Calculated properties

r2SCAN meta-GGA run on Mg2Rh3As [R-3m] finished: Drude plasma frequency = 3.74 eV, r.m.s. Fermi speed = 3.92 ×10⁵ m/s, resistivity–mean free path product (ρλ) = 15.1 ×10⁻¹⁶ Ω m², lowest plasma frequency ωp = 2.86 eV, maximum Drude plasma frequency = 5.06 eV, ρλ product along the best axis = 8.93 ×10⁻¹⁶ Ω m²
r2SCAN meta-GGA run on Eu3Ni13B2 [P6/mmm] finished: Drude plasma frequency = 2.55 eV, r.m.s. Fermi speed = 1.70 ×10⁵ m/s, resistivity–mean free path product (ρλ) = 18.0 ×10⁻¹⁶ Ω m², lowest plasma frequency ωp = 2.45 eV, maximum Drude plasma frequency = 2.73 eV, ρλ product along the best axis = 17.7 ×10⁻¹⁶ Ω m²
r2SCAN meta-GGA run on Ce3Pa2PuN6 [C2/m, monoclinic] finished: Drude plasma frequency = 2.17 eV, r.m.s. Fermi speed = 2.25 ×10⁵ m/s, resistivity–mean free path product (ρλ) = 26.4 ×10⁻¹⁶ Ω m², lowest plasma frequency ωp = 1.76 eV, maximum Drude plasma frequency = 2.35 eV, ρλ product along the best axis = 22.5 ×10⁻¹⁶ Ω m²
r2SCAN+rVV10 run on BaAg2U2S7 [I4/mmm, tetragonal] finished: Drude plasma frequency = 0.82 eV, r.m.s. Fermi speed = 1.95 ×10⁵ m/s, resistivity–mean free path product (ρλ) = 168 ×10⁻¹⁶ Ω m², lowest plasma frequency ωp = 0.14 eV, maximum Drude plasma frequency = 1.00 eV, ρλ product along the best axis = 115 ×10⁻¹⁶ Ω m²